## ordered Mg₀.₅Zn₀.₅Se [P6₃mc], +2.4% equibiaxial strain in (0001)
AM05 results
calculated Eg: 1.70 eV

## Sb₂STe₂ [R3m], (0001)-plane biaxial strain: +1%, cell clamped out of plane
PET-MAD-S 1.6+D3(BJ) (machine-learned potential) results
lowest zone-center optical phonon frequency (negative if imaginary): 48.64 cm-1